DFT results

Ga3PdTa2 in P63/mmc, No. 194 by r²SCAN -> absorptive part of the interband relative permittivity at 3 eV 16, absorptive part of the interband relative permittivity at 5 eV 15
IrTe2S6 in C2/m by r2SCAN+rVV10 -> absorptive part of the interband relative permittivity at 3 eV 12, absorptive part of the interband relative permittivity at 5 eV 11
Sr2AuIn in P21/m by r²SCAN -> absorptive part of the interband relative permittivity at 3 eV 3.6, absorptive part of the interband relative permittivity at 5 eV 5.3
NiCa2AsN in P4/mmm, No. 123 by r²SCAN -> absorptive part of the interband relative permittivity at 3 eV 7.7, absorptive part of the interband relative permittivity at 5 eV 6.6